Computed values

rhombohedral BrEuPSr (No. 160)
functional: r2SCAN+rVV10
heat of formation: -1.82 eV atom⁻¹

Na3LiPu2O6 (C2/m)
functional: r2SCAN+U
plutonium 6d occupation number per atom: 1.5
occupied Pu 6d band center relative to the valence band maximum: -3.40 eV
plutonium 5f occupation number per atom: 4.8
occupied Pu 5f band center relative to the valence band maximum: -1.18 eV
oxygen 2p occupation number per atom: 4.9
occupied O 2p band center relative to the valence band maximum: -2.63 eV

rhombohedral BaBi2Sn2 (No. 166)
functional: r2SCAN+rVV10
EFG V_zz (Ba): -0.34 ×10²¹ V/m²
EFG asymmetry parameter η at the Ba site: 0.00
magnitude of C_Q(Ba): 1.94 MHz
highest nuclear quadrupole resonance frequency of barium: 0.969 MHz
EFG V_zz (Sn): -3.27 ×10²¹ V/m²
EFG asymmetry parameter η at the Sn site: 0.00

tetragonal Li3S4Sb (No. 121)
functional: r²SCAN
in-plane (ab) electron effective mass: 0.85 mₑ
electron mass parallel to the c-axis: 4.0 mₑ